Crystal; Space group; Functional; C15 [GPa]
niobium sesquioxide (Nb2O3); R-3; r2SCAN; -17.8